Crystal & Space group & Method & Result \\
\hline
C$_{12}$H$_{11}$Cl$_{2}$N$_{3}$Zn & P$\bar{1}$, No. 2 & r2SCAN+rVV10 & occupation n_1s per H atom 0.6; DOS-weighted average of E − E$_{VBM}$ over occupied H 1s states -6.73 eV; occupation n_3p per Cl atom 5.7; DOS-weighted average of E − E$_{VBM}$ over occupied Cl 3p states -2.54 eV \\
YPdCuGe$_{2}$ & I$\bar{4}$m2, No. 119 & r2SCAN meta-GGA & occupation n_4d per Y atom 2.1; occupied Y 4d band center relative to the Fermi level -2.56 eV; occupation n_4d per Pd atom 9.3; occupied Pd 4d band center relative to the Fermi level -3.69 eV; occupation n_3d per Cu atom 9.7; occupied Cu 3d band center relative to the Fermi level -3.30 eV \\
Zn2(SeO3)Cl2 & P21/c & r2SCAN+rVV10 & occupation n_3d per Zn atom 10; DOS-weighted average of E − E$_{VBM}$ over occupied Zn 3d states -4.46 eV; occupation n_4p per Se atom 2.1; DOS-weighted average of E − E$_{VBM}$ over occupied Se 4p states -4.87 eV; occupation n_3p per Cl atom 5.7; DOS-weighted average of E − E$_{VBM}$ over occupied Cl 3p states -1.33 eV \\
SrSiO$_{3}$ & Pna2$_{1}$, No. 33 & r2SCAN meta-GGA & occupation n_3p per Si atom 0.9; DOS-weighted average of E − E$_{VBM}$ over occupied Si 3p states -3.72 eV; occupation n_2p per O atom 5.2; DOS-weighted average of E − E$_{VBM}$ over occupied O 2p states -1.93 eV \\